Computed values

Q: What does DFT-r2SCAN give for a Ti₆AlGeN₄(10-10) slab [P-6m2, hexagonal]?
A: The specific surface energy is 1.7 J m⁻².

Q: What does DFT-r2SCAN give for In₃Rh₂Sc₃ [Cmcm, orthorhombic]?
A: The bulk modulus is 87 GPa.

Task: estimate the r2SCAN+rVV10 result for Zr5CuSb3 [P63/mcm].
Answer: average energy of a set of vacancies 1.81 eV

Task: estimate the r2SCAN+rVV10 result for the v_O[0] defect in Ru₂Bi₅O₁₂ [C2/m, monoclinic] (O-rich).
Answer: defect formation enthalpy ΔHf 2.1 eV

Task: estimate the r2SCAN+rVV10 result for a PrKSe₂(10-14) slab [R-3m, rhombohedral] (remark: 4f levels left out).
Answer: IP 4.9 eV

Task: estimate the r2SCAN+rVV10 result for a NbTiP(210) slab [Pnma, orthorhombic].
Answer: work function φ 4.1 eV

Q: What does r2SCAN+rVV10 give for Mg₂K₃Cl₇ [I4/mmm, tetragonal]?
A: The computed Eg is 5.6 eV.

Q: What does PET-MAD, on structures that it relaxed and DFT didn't give for the (100) surface of Ta4GaB [P4/mcc] (remark: on (100), with the saddle 0.49 eV below the gas)?
A: The activation energy for dissociative chemisorption of H₂(g) (ML potential energies and geometries) is 0.00 eV.

Q: What does r2SCAN+rVV10 give for SnAgYb [P-6m2, hexagonal] (remark: the magnetic order is undecided)?
A: The max. atomic moment is 0.18 μB, the magnetization is 0.00 T, the Fermi-level spin polarization magnitude is 0.00 % and the energy of the lowest non-ferromagnetic order relative to the ferromagnetic state is -1 meV per magnetic atom.

Q: What does HSE06+D3 give for AgCdInS3 [Cc]?
A: The net magnetic moment μ is 0.0 μB/atom.

Task: estimate the HSE06 with spin-orbit coupling where it matters, over all directions result for Zr₃SiO₈ [I-42m, tetragonal].
Answer: average electron effective mass 1.61 m_e

Task: estimate the DFT-r2SCAN result for a trirutile WCr₂O₆(110) slab.
Answer: depth of the conduction band minimum below the vacuum level in semilocal DFT 5.53 eV and ionization potential (semilocal DFT) 6.73 eV